RbCd4As3 in R-3m by r²SCAN+rVV10 -> real permittivity ε′ at 633 nm 8.5, ε_2 at 633 nm 8.3
Ba2Ag3InBi4 in P-4m2 by r²SCAN+rVV10 -> real permittivity ε′ at 633 nm 4.4, ε_2 at 633 nm 18